Cd$_{3}$Zn$_{2}$S$_{2}$Se$_{3}$ (R3m), (11$\bar{2}$0) surface plane, 4.1 Å film
functional: PBEsol+D3(BJ)
valence band maximum below the vacuum level: 6.04 eV

HfZrSnS6 (R3), sheet, 2 layers
functional: r2SCAN+D3(BJ)
valence band maximum below the vacuum level: 6.95 eV

HgAs$_{2}$ (P$\bar{3}$m1), (11$\bar{2}$0) surface plane, 7.4 Å film
functional: vdW-DF3-opt2
valence band maximum below the vacuum level: 4.84 eV

CdI$_{2}$, two-dimensional (2D) nanosheet
functional: mBEEF
valence band maximum below the vacuum level: 6.94 eV

LaSeO$_{3}$F (P$\bar{1}$), (010) surface plane, 13.4 Å film
functional: DFT-HSE06
valence band maximum below the vacuum level: 6.16 eV

ZrTaN3 (Pnma), (100) surface, 8.6 Å film
functional: r2SCAN+D3(BJ)-ATM
valence band maximum below the vacuum level: 5.64 eV

Sc$_{3}$MoN$_{4}$ (P2/c), (110) surface plane, 7.9 Å film
functional: DFT-PBEsol
valence band maximum below the vacuum level: 2.59 eV

perovskite ZnGeO$_{3}$ (Pnma), (001) surface plane, 7.5 Å film
functional: HSEsol
valence band maximum below the vacuum level: 8.13 eV

Ag$_{2}$TeI$_{4}$ (I4/m), (100) surface plane, 12.0 Å film
functional: DFT-r2SCAN
valence band maximum below the vacuum level: 6.28 eV

LaSF (P$\bar{6}$m2), (11$\bar{2}$0) surface plane, 12.3 Å film
functional: DFT-r2SCAN
valence band maximum below the vacuum level: 5.31 eV

Ba$_{2}$CoN$_{2}$ (I4/mmm), (001) surface plane, 6.3 Å film
functional: DFT-HSE06
valence band maximum below the vacuum level: 1.72 eV

imiterite (Ag$_{2}$HgS$_{2}$), (100) surface plane, 11.6 Å film
functional: DFT-r2SCAN
valence band maximum below the vacuum level: 5.78 eV

Ca$_{2}$MnBr$_{6}$ (C2/m), two-dimensional (2D) nanosheet, 1 layer
functional: PBEsol+SOC
valence band maximum below the vacuum level: 6.27 eV

In$_{4}$PAsSb$_{2}$ (P3m1), (11$\bar{2}$0) surface plane, 11.0 Å film
functional: DFT-PBEsol
valence band maximum below the vacuum level: 4.78 eV

InGa3TeSe3 (Cm), sheet, 1 layer
functional: HISS
remark: doubtful
valence band maximum below the vacuum level: 6.05 eV

LiVSe$_{2}$ (R3m), (11$\bar{2}$0) surface plane, 6.7 Å film
functional: DFT (LDA)
valence band maximum below the vacuum level: 5.22 eV

RbSb (P2$_{1}$2$_{1}$2$_{1}$), (100) surface plane, 10.8 Å film
functional: vdW-DF-cx
valence band maximum below the vacuum level: 2.62 eV

cubic CaZrF6 (Fm-3m), (110) surface, 12.0 Å film
functional: HSE03
valence band maximum below the vacuum level: 10.15 eV

Sr3SiO (Pnma), (001) surface, 14.1 Å film
functional: DFT-PBEsol
valence band maximum below the vacuum level: 1.80 eV

InCu$_{3}$O$_{2}$ (Cmce), (110) surface plane, 9.2 Å film
functional: N12
valence band maximum below the vacuum level: 4.47 eV

CaAuBiSe$_{3}$ (P2$_{1}$/m), (010) surface plane, 8.1 Å film
functional: PBEsol+D3
valence band maximum below the vacuum level: 5.02 eV

GaBAs2 (P3m1), (11-20) surface, 3.7 Å film
functional: DFT-r2SCAN
valence band maximum below the vacuum level: 5.60 eV

BeGeN$_{2}$ (Pna2$_{1}$), (010) surface plane, 11.8 Å film
functional: r2SCAN+rVV10
valence band maximum below the vacuum level: 6.29 eV

YNbN$_{2}$ (P6$_{3}$/mmc), (11$\bar{2}$0) surface plane, 7.9 Å film
functional: HISS
valence band maximum below the vacuum level: 3.24 eV

HfGeO4 (P-421m), (100) surface, 6.9 Å film
functional: TASK
valence band maximum below the vacuum level: 7.90 eV

TiMn$_{2}$S$_{6}$ (C2/m), two-dimensional (2D) nanosheet, 1 layer
functional: r2SCAN+rVV10
valence band maximum below the vacuum level: 5.94 eV

Na$_{2}$LiPSe$_{4}$ (I$\bar{4}$), (100) surface plane, 7.1 Å film
functional: DFT-r2SCAN
valence band maximum below the vacuum level: 5.99 eV

InAl$_{2}$As$_{3}$ (Cc), (010) surface plane, 18.5 Å film
functional: HSE03
valence band maximum below the vacuum level: 5.50 eV

ZrS2I2, As substituting for S (site 2 of 2) in a sheet, 1 in 12
functional: HISS
valence band maximum below the vacuum level: 6.37 eV

Ca$_{2}$NbN$_{3}$ (C2/c), (001) surface plane, 10.5 Å film
functional: DFT-PBEsol
valence band maximum below the vacuum level: 3.64 eV

LiSrBi (P4/nmm), (100) surface plane, 7.2 Å film
functional: DFT-PBEsol
valence band maximum below the vacuum level: 3.09 eV

rubidium lithium bismuth chloride RbLi2BiCl6 (R-3), (11-20) face, 6.6 Å film
functional: HISS
remark: doubtful: the cells may differ in a second way, such as a distortion that only some of them made, so their differences needn't come from the stated change
valence band maximum below the vacuum level: 8.20 eV